DFT results

optB86b-vdW run on AbbA AcB structure of the antiparallel (AP) bilayer with CdCl2 above GaSe, sites lettered from the bottom, anions in capitals, strained to a common lattice (remark: not checked against measurements; sensitive to the choice of valence shells) finished: sliding energy relative to the AbbA BaC registry = 62.97 meV per unit cell, perpendicular distance between facing atomic planes of neighbouring layers = 3.723 Å
rev-vdW-DF2 run on bilayer of PtSSe (Se-Pt-S from the bottom) on GaS midway between AbbA BaC and AbbA CbA stacking, sites lettered from the bottom, anions in capitals, strained to a common lattice (remark: not checked against measurements; sensitive to the choice of valence shells) finished: sliding energy relative to the AbbA BaC registry = 14.02 meV per unit cell, perpendicular distance between facing atomic planes of neighbouring layers = 3.246 Å